Simulation summary

Crystal  Space group  Case  Theory  Remark  Result
Ag15In4Sb  P4/mmm  neutral In vacancy (site 2 of 2), 40-atom cell  r2SCAN  -  near-Fermi-level density of states (DOS, window half-width ≈ 0.4 eV) 0.283 states/eV per atom
Rb2Na3Br5  C2/m  (010) surface, 8.9 Å film  BEEF-vdW  -  calculated VBM–CBM gap 3.3 eV
NaMgLaTeO6  P21/m  Nb substituting for Te, 1 in 4  WC  doubtful: the moment doesn't fit the electron count, so bands are partly filled on this k-mesh  total magnetic moment per cell 0.745 μB; max. atomic spin moment m_s 0.126 μB
tetragonal Ag2ClBr  I-42d  (1 1 0) facet, 6.4 Å thick film  MS2  doubtful: it includes the strain energy of another functional's geometry  surface energy γ 0.0 J m-2
triclinic Re2S3Te  P-1  S-site I (site 2 of 3), 1 out of 18  SOGGA  doubtful: it includes the strain energy of another functional's geometry  substitution energy E_sub 2.2 eV
rhombohedral KIrSe2 (potassium iridium selenide)  R-3m  (11-20) facet, 9.7 Å thick film  HSE06  doubtful: it includes the strain energy of another functional's geometry  surface energy γ 0.8 J m-2
B1 silver monofluoride  -  (0 0 1) facet, 9.8 Å thick film  PBEsol  -  electron affinity 6.2 eV
trigonal RbKCd2As2 (rubidium potassium cadmium arsenide)  P-3m1  -  HSE06  -  E_f -0.5 eV atom⁻¹
Cs2In2As2S  -  (110)-oriented slab, slab thickness of about 12 Å, surface indexed in the ordered cell  HSE06  -  electron affinity 2.0 eV
eta-Nb3Cr3C  -  Nb-site Ta, 1 out of 12  v2-sregTM  doubtful: the average over energy may be far from the value at the Fermi level itself, and can even change the other way  near-Fermi-level density of states (DOS, window half-width ≈ 0.4 eV) 0.760 states/eV per atom
tetragonal Y5SiSe4  I4/m  (1 0 0) facet, 9.0 Å thick film  MS1  -  near-Fermi-level density of states (DOS, window half-width ≈ 0.2 eV) 0.421 states/eV per atom
Ge3C2  Imm2  (110) surface, 11.4 Å film  HISS+SOC  doubtful: this k-mesh is coarse for a metal  electron affinity 4.3 eV